DFT results

compound, symmetry, case, theory, remark, result
monoclinic Zr₆CAs₅, C2/m, -, PBE, doubtful, DOS within ~0.4 eV of E_F 0.350 states/eV per atom
pyrochlore Cd₂Os₂O₇, -, uniaxial [111] strain of -1%, PBEsol, -, "DOS within ~0.4 eV of E_F 0.556 states/eV per atom; strain-induced change in total energy 1.031 meV atom⁻¹; uniaxial stress (+ tensile, − compressive) -2.515 GPa"
orthorhombic HfZr₃Ti₂N₆, Amm2, "(001) biaxial strain, ε = -1.5%", r2SCAN, -, DOS within ~0.4 eV of E_F 0.341 states/eV per atom; strain-induced change in total energy 10.90 meV atom⁻¹; ⟨σ_∥⟩ (tension positive) -10.34 GPa
monoclinic IrNi₇Si₈, Cm, at p = 4 GPa, PBEsol, -, DOS within ~0.4 eV of E_F 0.258 states/eV per atom
CuCr2O4, Imma, -, PBE, doubtful, DOS within ~0.4 eV of E_F 0.566 states/eV per atom
Ru2PtAg, P3m1, +3% biaxial strain in the (0001) plane, PBEsol, -, DOS within ~0.4 eV of E_F 0.738 states/eV per atom; ⟨σ_∥⟩ (tension positive) 12.94 GPa
hexagonal AlP₅N₆, P-6m2, -, LDA, -, DOS within ~0.4 eV of E_F 0.288 states/eV per atom
hexagonal InB₅P₆, P-62m, -, LDA, doubtful, DOS within ~0.4 eV of E_F 0.069 states/eV per atom
NbNi9Ga2, P4/mmm, +2% biaxial strain in the (001) plane, WC, "doubtful: the average over energy may be far from the value at the Fermi level itself, and can even change the other way", DOS within ~0.4 eV of E_F 0.554 states/eV per atom
four-layer hexagonal BaRuO₃, -, -, PBE, doubtful, DOS within ~0.4 eV of E_F 0.595 states/eV per atom
Hf3ZrN2, Imma, -, PBEsol, -, DOS within ~0.4 eV of E_F 0.444 states/eV per atom
monoclinic BaMoP₂O₈, C2/m, "uniaxial [001] strain of +2%, laterally clamped", PBEsol, doubtful, DOS within ~0.4 eV of E_F 0.245 states/eV per atom; spin polarization near the Fermi level 99.37 %
monoclinic TaTi₂SnSe₈, P2/m, at p = 1 GPa, r2SCAN, doubtful, DOS within ~0.4 eV of E_F 0.297 states/eV per atom
Nb2W2SSe7, Pm, +1% biaxial strain in the (001) plane, PBE, -, DOS within ~0.4 eV of E_F 0.441 states/eV per atom
monoclinic TiNbO₄, P2₁, -, r2SCAN, -, DOS within ~0.4 eV of E_F 0.275 states/eV per atom; spin polarization near the Fermi level 61.88 %; largest atomic spin magnetic moment 0.753 Bohr magnetons
monoclinic In₄Al₂N₅Sb, Cm, -, PBEsol, -, DOS within ~0.4 eV of E_F 0.206 states/eV per atom
tetragonal MoAl₂, I4₁/amd, -, PBEsol, -, DOS within ~0.4 eV of E_F 0.791 states/eV per atom
HfZrMo2N4, Pmm2, Pmm2 order with 46% unlike pairs, PBEsol, -, DOS within ~0.4 eV of E_F 0.534 states/eV per atom
monoclinic Zr₃CN₂, C2/m, uniaxial [100] strain of +1%, PBE, -, "DOS within ~0.4 eV of E_F 0.297 states/eV per atom; strain-induced change in total energy 1.438 meV atom⁻¹; uniaxial stress (+ tensile, − compressive) 3.745 GPa"
orthorhombic MnFe₂Co₂Ni₇, Pmmm, "under biaxial strain of -3% in the (001) plane, other dimensions fixed", PBE, -, DOS within ~0.4 eV of E_F 0.878 states/eV per atom; spin polarization near the Fermi level -28.11 %; largest atomic spin magnetic moment 3.001 Bohr magnetons; ⟨σ_∥⟩ (tension positive) -14.54 GPa
monoclinic HfZrNb₂O₈, P2, cell parameters taken from HfZrTi₂O₈, TPSS, doubtful, DOS within ~0.4 eV of E_F 0.497 states/eV per atom
V10Sn3Si3, P-62m, -2.4% biaxial strain in the (10-10) plane, SCAN, -, DOS within ~0.4 eV of E_F 0.726 states/eV per atom
YHfZr2, P3m1, -, r2SCAN, -, DOS within ~0.4 eV of E_F 1.002 states/eV per atom
orthorhombic ZrTi₂MoSi₈, C222, -, PBE, -, DOS within ~0.4 eV of E_F 0.348 states/eV per atom